Calculations on a L12 Ni3Ge(110) slab with r²SCAN+rVV10 yield a WF of 4.76 eV.
With r²SCAN+rVV10, we obtain for monoclinic Nb2KrF12 (C2/m, No. 12) an average volume per atom of 15.4 A^3/atom.
Calculations on tetragonal ordered ZnSe0.5S0.5 (P-4m2, No. 115) with r2SCAN meta-GGA yield a modulus of rigidity (G) of 33 GPa and a Young's modulus of 85 GPa.
With r2SCAN meta-GGA, we obtain for rhombohedral CoRuPd (R-3m, No. 166) a magnetic moment per atom of 0.00 μB/atom.
With r²SCAN+rVV10, we obtain for monazite-type lanthanum vanadate (nonmagnetic calculation) a theoretical density of 5.11 g cm⁻³ and a cohesive energy of the solid of 6.74 eV/atom.
With r2SCAN meta-GGA, we obtain for a trigonal Ti3Ge2N2(10-12) slab (P-3m1, No. 164) a surface energy γ of 1.04 J m⁻².
Calculations on a trigonal Co5Si(10-10) slab (P-3m1, No. 164) with r2SCAN meta-GGA yield a WF of 4.50 eV.
Calculations on orthorhombic Ag2Ir3Te9 (Cmcm, No. 63) with r2SCAN meta-GGA yield a modulus of rigidity (G) of 17 GPa and a Young's modulus of 48 GPa.